| crystal | symmetry | case | method | result | measured |
|---|---|---|---|---|---|
| Al2Cu3(100) surface | C2/m, No. 12 | 3.5 Å thick layer | DFT-PBEsol | work function φ 4.32 eV | - |
| Mg2Cd6Se4TeS3 | Cm | - | HSE06@PBE | calculated E_gap 1.90 eV | - |
| ordered ZrSe1.5S1.5 | Pm, No. 6 | sheet, 1-layer | DFT (LDA) | hole effective mass m_h* harmonically averaged over directions 0.227 m₀ | - |
| 4H-CSi | P6_3mc, No. 186 | N substituting for C (NC) (site 1 of 2), site fraction 1/16 | GFN1-xTB (tight binding) | calculated widest DOS gap near the Fermi level E_F 2.256 eV; calculated electronic gap between occupied and empty levels 0.000 eV | undoped CSi (4H, P63mc): band gap = 3.3 eV (indirect) |